Simulation summary

Formula & Case & Method & Remark & Centroid of the third-lowest spin-majority Ti d resonance in the CB relative to E_VBM [eV] & Bottom of the third-lowest majority-spin Ti d level in the conduction band (above the valence band edge) [eV] & Top of the third-lowest majority-spin Ti d level in the conduction band (above the valence band edge) [eV] & Third-lowest majority-spin Ti-d level occupancy in the conduction band [%] & Share on Ti of the third-lowest majority-spin Ti d level in the conduction band [%] \\
\hline
R3m InGaZnO4 with 25% of the Zn atoms replaced by Ti (3.1×10²¹ cm⁻³) & Ga/Zn layer-ordered crystal, periodic neutral dopants on Cs sites, pristine r2SCAN cell, no SOC & TASK on r²SCAN geometries & not checked against measurements; another form is close in energy, and other methods may prefer it; dopant states pin the Fermi level, so the carrier count is an estimate; the valence band edge is ill-defined & 4.45 & 4.32 & 4.58 & 5 & 81 \\